rev-vdW-DF2 gives C adatom on Mo(321) precovered with 18.9 O atoms per nm² (1.11 nm² cell) (remark: the surface itself rearranges; the layer rearranges into a higher form than its reference, and a lower one may exist; the layer has a lower arrangement that the search missed; may include a further rebuilding of the surface) a smallest bond length between C of the adsorbate and Mo of the surface of 2.12 Å.